First-principles data

With optB88-vdW, we obtain for monoclinic In2GaAlO6 (Cm, #8) (under +4.5% shear between [100] and [010]) a computed minimum vertical band gap of 1.172 eV.